Calculated properties

CoV [#221], (110) slab, 8.1 Å thick film | r²SCAN (remark: doubtful) | net moment: 0.36 μB/atom
RuCo2Ni2Al5 [#8] | r²SCAN | net moment: 0.20 μB/atom
IrRhAl4, (010) surface slab, ~7 Å thick, indexed on the ordered crystal's axes, outermost Al replaced by Ni | GGA-PBEsol | net moment: 0.15 μB/atom
CoNi3Cu2 [P-3m1], (0001) surface, 18.2 Å film | r²SCAN | net moment: 0.63 μB/atom
CoAg [#156] | rev-vdW-DF2 | net moment: 0.84 μB/atom
CrSCl [P3m1], sheet, 2 layers | HSE | net moment: 1.00 μB/atom
LiTl2TiCl6, (10-10) film, about 12 Å thick (on the ordered crystal's own axes), with I for the outermost Cl | GGA-PBEsol | net moment: 0.10 μB/atom
TaCo3 [I4/mmm], (100) surface, 7.2 Å film | HISS | net moment: 1.15 μB/atom
MnAu3, (100) film, about 8 Å thick, with Pd for the outermost Au | HSE12s | net moment: 1.21 μB/atom
Ni5O8 [#12], (100) slab, 4.5 Å thick film | GGA-PBEsol (remark: not the ground state) | net moment: 0.31 μB/atom
MgFe4Sn6 [I-42m], (100) surface, 9.8 Å film | GGA-PBEsol | net moment: 0.63 μB/atom
FePd5Cu6 [Immm], (001) surface, 11.5 Å film | r²SCAN | net moment: 0.34 μB/atom
RbKMoCl4Br2 [C2] | WC | net moment: 0.22 μB/atom
KRhF6 [#148] | LDA | net moment: 0.25 μB/atom
uranium antimonide [#225] | GGA-PBEsol | net moment: 1.31 μB/atom
CoNi4Cu3 [#156], (11-20) slab, 6.2 Å thick film | r²SCAN | net moment: 0.58 μB/atom
Fe5Co4Ge [C2/m], (100) surface, 23.0 Å film | r²SCAN | net moment: 2.08 μB/atom
FeCo4, (0001) surface slab, approx. thickness: 8 Å, orientation: {111} (parent cubic basis) | vdW-DF2 | net moment: 1.93 μB/atom
Pd3Ni [P63/mmc] | GGA-PBEsol | net moment: 0.48 μB/atom
CrNbF6 [#123] | GGA-PBEsol | net moment: 0.22 μB/atom
Co2PdNi3 [#12], (010) slab, 11.4 Å thick film | r²SCAN | net moment: 1.12 μB/atom
U2Ni3Al [#194], (10-10) slab, 13.4 Å thick film | LDA | net moment: 0.28 μB/atom
TiVRhGa [#216], (110) slab, 8.6 Å thick film | r²SCAN | net moment: 0.75 μB/atom
Fe2GeO5 [#63] | r²SCAN | net moment: 1.25 μB/atom